Compound, Symmetry, System, Functional, Remark, Result
Ba2SrAs2, P-3m1, -, r2SCAN meta-GGA, -, B0 33 GPa
AuFeY2, P4/mmm, -, DFT (PBEsol), doubtful, "D(E) averaged from about 0.2 eV below to about 0.2 eV above EF 1.033 states/eV per atom; Fermi velocity averaged over the Fermi surface 3.311 10⁵ m/s; max. atomic spin moment ms 1.512 μ_B; magnetocrystalline anisotropy energy (MAE, easy axis positive) -0.252 meV per atom"
GaAlZnPtSc4, R3m, -, PET-OMat-S (machine-learned potential), -, shear modulus (VRH average) 29.46 GPa; Hill Young's modulus EH 79.28 GPa; elastic stiffness c11 140.3 GPa; elastic stiffness c12 78.01 GPa; elastic stiffness c13 44.65 GPa; elastic stiffness c33 156.3 GPa
Mn2Ag2NiO6, R3, -, AM05, doubtful: it includes the strain energy of another functional's geometry, heat of formation -1.1 eV atom⁻¹
Ga4Ni5Mn, P4/mmm, -, DFT (PBEsol), -, wavenumber of the lowest-lying optical phonon at the Brillouin zone centre (negative if imaginary) 73.41 cm^-1
Sn2SiGe5C2, Cm, -, r2SCAN meta-GGA, -, V/N 20 Å³ per atom
Ni2Ir7, P-31m, -, DFT (PBEsol), -, V/N 13 Å³ per atom
Zr6GeBi2, P-62m, "P-62m site ordering, fraction of unlike pairs = 50%", TM, -, D(E) averaged from about 0.4 eV below to about 0.4 eV above EF 0.664 states/eV per atom